Crystal & Symmetry & Functional & Theoretical band gap [eV] \\
\hline
indium(III) bromide & C2/m & HSE06+D3 & 3.8 \\
AsCd$_3$IMgSe$_2$ & P1 & SCAN0 & 2.5 \\